DFT results

According to DFT (r2SCAN), AlGeTe (R$\bar{3}$m) has a density of 4.32 g cm⁻³, a decomposition energy (negative if stable) of -37 meV/atom and a cohesive energy of 3.60 eV/atom.
According to DFT (r2SCAN), Fe$_5$Rh$_4$Ge (C2/m) has a density of 9.65 g cm⁻³, a decomposition energy (negative if stable) of 25 meV/atom, a cohesive energy of 5.15 eV/atom and a D(E$_F$) of 0.71 per eV per atom.
According to DFT (r2SCAN), dolomite-type BaSn(BO$_3$)$_2$ has a density of 4.80 g cm⁻³, a decomposition energy (negative if stable) of -22 meV/atom and a cohesive energy of 6.08 eV/atom.
At the DFT (r2SCAN) level, MnGaAl (Amm2) shows a density of 5.16 g cm⁻³, a decomposition energy (negative if stable) of 59 meV/atom, a cohesive energy of 3.39 eV/atom and a D(E$_F$) of 0.43 per eV per atom.
At the DFT (r2SCAN) level, In$_3$Se$_4$ (R$\bar{3}$m) shows a density of 6.00 g cm⁻³, a decomposition energy (negative if stable) of 37 meV/atom, a cohesive energy of 3.12 eV/atom and a D(E$_F$) of 0.14 per eV per atom.
According to DFT (r2SCAN), Al$_2$AsP (R3m) has a density of 3.06 g cm⁻³, a decomposition energy (negative if stable) of 8 meV/atom and a cohesive energy of 4.04 eV/atom.
According to DFT (r2SCAN), Ti$_3$O$_4$ (I4/mmm) has a density of 4.97 g cm⁻³, a decomposition energy (negative if stable) of 40 meV/atom, a cohesive energy of 6.65 eV/atom and a D(E$_F$) of 0.30 per eV per atom.
According to DFT (r2SCAN), Ba$_2$Zr$_7$O$_{16}$ (R$\bar{3}$) has a density of 5.89 g cm⁻³, a decomposition energy (negative if stable) of 34 meV/atom and a cohesive energy of 7.22 eV/atom.
According to r2SCAN+rVV10, HgCd$_2$Se$_2$S (Cmc2$_1$) has a density of 6.21 g cm⁻³, a decomposition energy (negative if stable) of 29 meV/atom and a cohesive energy of 2.54 eV/atom.
According to DFT (r2SCAN), Zr$_2$NiSi (Amm2) has a density of 6.40 g cm⁻³, a decomposition energy (negative if stable) of 57 meV/atom, a cohesive energy of 5.89 eV/atom and a D(E$_F$) of 1.00 per eV per atom.
According to r2SCAN+rVV10, GaAlSb$_2$ (P$\bar{4}$m2) has a density of 4.90 g cm⁻³, a decomposition energy (negative if stable) of 3 meV/atom and a cohesive energy of 3.30 eV/atom.
At the r2SCAN+rVV10 level, Ca2BiF (P4/nmm) shows a density of 5.36 g cm⁻³, a decomposition energy (negative if stable) of 57 meV/atom and a cohesive energy of 4.19 eV/atom.
According to DFT (r2SCAN), Th6PdC4 (Cmcm) has a density of 10.89 g cm⁻³, a decomposition energy (negative if stable) of -10 meV/atom, a cohesive energy of 6.86 eV/atom and a D(E$_F$) of 0.73 per eV per atom.
At the DFT (r2SCAN) level, Mg4Ag5In (P4/mmm) shows a density of 6.77 g cm⁻³, a decomposition energy (negative if stable) of 18 meV/atom, a cohesive energy of 2.54 eV/atom and a D(E$_F$) of 0.27 per eV per atom.
At the DFT (r2SCAN) level, trigonal dichromium trisulfide shows a density of 3.85 g cm⁻³, a decomposition energy (negative if stable) of -50 meV/atom and a cohesive energy of 4.21 eV/atom. In the lab, it shows a density of 3.87 g/cm³ (hexagonal). In the lab, Cr2S3 (phase not stated) shows a cohesive energy of 4.05 eV per atom (heats of formation).
According to DFT (r2SCAN), V3Sn (Cmcm) (no spin) has a density of 7.36 g cm⁻³, a cohesive energy of 4.39 eV/atom and a D(E$_F$) of 0.81 per eV per atom.
At the r2SCAN+U level, 4H-BaSrMn$_2$O$_6$ shows a density of 5.86 g cm⁻³ and a decomposition energy (negative if stable) of 2 meV/atom.
According to DFT (r2SCAN), La$_2$Ni$_4$ZnSi$_3$ (P4mm) has a density of 6.64 g cm⁻³, a decomposition energy (negative if stable) of 37 meV/atom, a cohesive energy of 4.84 eV/atom and a D(E$_F$) of 0.72 per eV per atom.
According to DFT (r2SCAN), antiperovskite tetracobalt nitride has a density of 8.16 g cm⁻³, a decomposition energy (negative if stable) of 94 meV/atom, a cohesive energy of 4.65 eV/atom and a D(E$_F$) of 0.98 per eV per atom.
At the DFT (r2SCAN) level, ZrNi$_3$Zn$_9$ (C2/m) shows a density of 8.06 g cm⁻³, a decomposition energy (negative if stable) of 5 meV/atom, a cohesive energy of 2.79 eV/atom and a D(E$_F$) of 0.368 per eV per atom.
At the DFT (r2SCAN) level, CdZnSeS (R3m) shows a density of 4.99 g cm⁻³, a decomposition energy (negative if stable) of 39 meV/atom and a cohesive energy of 2.84 eV/atom.
At the r2SCAN+rVV10 level, Ca$_2$Co$_4$Ge$_3$P (P4mm) shows a density of 6.12 g cm⁻³, a decomposition energy (negative if stable) of 1 meV/atom, a cohesive energy of 4.54 eV/atom and a D(E$_F$) of 0.41 per eV per atom.
According to r2SCAN+U, GaVO$_4$ (gallium orthovanadate) (C2/m) has a density of 4.36 g cm⁻³ and a decomposition energy (negative if stable) of 16 meV/atom.
According to r2SCAN+rVV10, Cd$_3$ZnTe$_4$ (P$\bar{4}$3m) has a density of 5.75 g cm⁻³, a decomposition energy (negative if stable) of 7 meV/atom and a cohesive energy of 2.46 eV/atom.